RPBE predicts that diffusion of the interstitial O along the (011) twin boundary in C54 TiSi2 (with a the shortest axis and c the longest) (remark: not checked against measurements) has a migration activation energy Ea,m parallel to [100] of 0.97 eV, a migration activation energy Ea,m parallel to [01-1] of 0.64 eV, a minimum migration barrier over directions, relative to the bulk value of 0.29 eV and a migration barrier in the easiest direction minus the bulk's, plus the segregation energy of -0.43 eV.
RPBE//r²SCAN+rVV10 predicts that the reaction HBr(g) → HBr(surface, split or whole) on initially bare 4H-SiC(11-20), after adsorbing 7.5 HBr per nm² (1.07 nm² cell) (remark: r2SCAN+rVV10 missed its lab check on metals) has a coverage-averaged reaction energy, 0 → this coverage of -2.47 eV and a mean energy change of the reaction on going from 3.7 nm⁻² to this coverage of -2.13 eV.
rev-vdW-DF2 predicts that the reaction Al(CH3)2* + CuI* → Al(CH3)2I* + Cu* on Al/Cu-terminated θ-CuAl2(101) (remark: this method puts whole depositions too far uphill; an adsorbate has partly split) has a ΔE_rxn (species adsorbed separately) of 0.05 eV.
r²SCAN+rVV10 gives (Ca, Si)-codoped w-GaN with Ca on 16.7% and Si on 16.7% of cation sites (film orientation (0001), 0% biaxial strain, Ga32Ca8Si8N48 simulation cell, one quasi-random structure) a mean in-plane Born effective charge of Ga (plane normal to c) of 2.68 e, an average Born effective charge of Ga along the c axis of 2.77 e, a mean in-plane Born effective charge of Ca (plane normal to c) of 2.21 e, an average Born effective charge of Ca along the c axis of 2.28 e, a mean in-plane Born effective charge of Si (plane normal to c) of 3.17 e and an average Born effective charge of Si along the c axis of 3.23 e.
rev-vdW-DF2 predicts that the transition state for diffusion of P into the TiN(100) surface (1.4 P per nm², connecting the most stable surface site and the most stable site between 2.15 and 4.3 Å deep) (remark: the saddle leads to a state with a displaced host atom) has a vertical offset of P above the highest atoms of the clean substrate of -2.75 Å, a distance between P and the closest N atom of 1.69 Å, a distance between P and the closest Ti atom of 2.12 Å and a Bader effective charge of P of 0.19 e.
r2SCAN predicts that an O atom (bonded to 1 In and 2 Ga; 3.37 Å from the defect) at an O vacancy holding one H (charge -1; as H on metal; the missing O was bonded to 2 In and 1 Ga; nearest metals Ga at 1.9 Å, In at 2.3 Å, In at 2.5 Å, In at 3.6 Å and Ga at 3.7 Å) in amorphous In-Ga oxide (In:Ga = 1:1) (remark: such values missed their lab check; a learned potential made the glass; it may ionize in a larger cell; metals trap two of the electrons, and in HSE06 such forms are almost never as stable as charge +1) has a ¹⁷O C_Q of 5.19 MHz and an asymmetry parameter of the nuclear quadrupole interaction of 0.36.
r2SCAN gives the V_Si–He complex in Pd2Si in P-62m, hexagonal (minimum-energy V_Si site, He neighbors: 9 Pd) (remark: not checked against measurements) an interstitial He–vacancy binding energy without zero-point correction (positive = attractive) of 1.01 eV and a ZPE-corrected binding energy of interstitial helium to the vacancy (positive for attraction) of 1.03 eV.
PBEsol ΔSCF on r²SCAN+rVV10 geometries gives an Al atom (in C2H6Al; bonded to 2 C, and to 4 Cu of the surface) of the adsorbed product of the step AlMe3 → AlMe2* + Me* on uncovered (100) face of copper (coverage 0.99 × 10¹⁴ cm⁻²) (remark: its lab check passed, but had no case like this; its calibration, in a metal, may not carry over; the product may have lower forms) a BE(Al 2p3/2) relative to the Fermi edge with single-line experimental calibration of 72.39 eV.
ωB97M-V without VV10//ωB97X-D3(BJ) gives gaseous SeCl(OtBu) (name: (tert-butoxo)chloroselenium) (remark: not checked against measurements) a mean static electronic polarizability volume α′ of 14.5 Å³.
r²SCAN+rVV10 gives InMe3 adsorbed on Si(111), with one F on each top Si atom (non-dissociative adsorption, θ = 0.87 nm⁻²) (remark: an idealized termination) a shortest interfacial In-F bond, adsorbate In to substrate F of 2.69 Å.
r2SCAN gives a Mo_Al center in AlN (μ_tot(q = +1) = 2 μB, μ_tot(q = 0) = 1 μB) (remark: the spin is unsure; from an extrapolated curve; such barriers missed their lab check, and real ones can be far lower) a ΔEb for electron capture, q = +1 (classical, from potential energy curves along the configuration coordinate) of 0.30 eV.
HSE06 on r²SCAN geometries predicts that a Ga atom (bonded to 5 O; to 6 O without the defect; 2.30 Å from the defect) at an O vacancy (charge 0; the missing O was bonded to 1 In, 2 Ga and 1 Zn; nearest metals Ga at 1.5 Å, Zn at 1.7 Å, Ga at 2.3 Å, In at 2.3 Å and Ga at 3.5 Å) in a-InGaZnO (In:Ga:Zn = 1:4:1) (remark: such values missed their lab check; a learned potential made the glass) has a C_Q(⁷¹Ga) of 19.3 MHz.